At the r2SCAN+rVV10 level, charge-compensated V-doped polar orthorhombic HfO2 (Pca2_1) with V on 12.5% and vacancies on 3.12% of the cation sites (at zero stress, one Hf27V4O64 SQS realization, spatially uniform switching, roles of polar and spacer layers exchanged) (remark: this method missed its lab check; real films switch at far lower fields) shows a forward intrinsic coercive field (maximum-slope estimate from the switching path) of 12.9 MV/cm and a theoretical intrinsic coercivity from the steepest slope of the polarization-reversal path, backward of 10.1 MV/cm. At the DFT (LDA) level, cerium-doped ZrO2 in the polar Pca2_1 phase, Ce on 6.25% of cation sites (film orientation (001), biaxial strain 0%, one Zr30Ce2O64 SQS, switching path: uniform, via tetragonal) (remark: the same calculation in r2SCAN+rVV10 missed its lab check; real films switch at far lower fields) shows a forward intrinsic coercive field (maximum-slope estimate from the switching path) of 8.7 MV/cm and a theoretical intrinsic coercivity from the steepest slope of the polarization-reversal path, backward of 8.3 MV/cm.